First-principles data

At the PBEsol on HSE06 geometries level, iron at an interstitial site in diamond cubic silicon (charge +1, spin 3/2, about C3v symmetry, nucleus: Si with 4 Si at 2.35 to 2.36 Å, 4.53 Å from the atom with the most spin, mean of 3 alike) shows a N↑ − N↓ in the atom's Voronoi cell of 0.006 electrons. According to HSE06 hybrid DFT, a defect pair of a silicon antisite on the nitrogen site and hydrogen at an interstitial site in β-silicon nitride (charge -1, spin 1/2, on the N site with 3 Si at a mean 1.74 Å, about C1 symmetry, nucleus: Si with 4 N at 1.70 to 1.74 Å, 4.05 Å from the atom with the most spin) (remark: this charge is never the stable one) has a N↑ − N↓ in the atom's Voronoi cell of 0.005 electrons, a s-orbital spin population in the atom's PAW sphere of 0.002 electrons, a p-orbital spin population in the atom's PAW sphere of 0.002 electrons and a Nd↑ − Nd↓ in the atom's PAW sphere of 0.001 electrons. At the DD-PBE0 on HSE06 geometries level, boron at the carbon position in 4H-silicon carbide (P63mc) (4H polytype, charge 0, spin 1/2, on the quasi-cubic site of C, about C1 symmetry, nucleus: Si with 4 C at 1.88 to 1.90 Å, 4.77 Å from the atom with the most spin, mean of 2 alike) shows a N↑ − N↓ in the atom's Voronoi cell of 0.013 electrons. According to r²SCAN on HSE06 geometries, a defect pair of zirconium at the silicon position and a vacant oxygen site in alpha-quartz silicon dioxide (P3221) (charge +1, spin 1/2, about C1 symmetry, nucleus: Si with 3 O at 1.58 to 1.59 Å, with the most spin) (remark: this charge is never the stable one) has a N↑ − N↓ in the atom's Voronoi cell of 0.445 electrons. According to r²SCAN on HSE06 geometries, a defect pair of carbon at the oxygen position and silicon at the hafnium position in monoclinic hafnium dioxide (P21/c) (charge +1, spin 1/2, on the O site with 4 Hf at a mean 2.20 Å, about C1 symmetry, nucleus: Si with 3 O at 1.64 to 1.67 Å and 1 C at 1.85 Å, part of the defect, 1.85 Å from the atom with the most spin) (remark: this charge is never the stable one) has a N↑ − N↓ in the atom's Voronoi cell of 0.021 electrons. At the DD-PBE0 on HSE06 geometries level, a gallium interstitial in zinc-blende gallium(III) phosphide (charge +2, spin 1/2, about Td symmetry, nucleus: P with 4 Ga at 2.35 to 2.36 Å, 9.74 Å from the atom with the most spin, mean of 12 alike) shows a N↑ − N↓ in the atom's Voronoi cell of 0.003 electrons.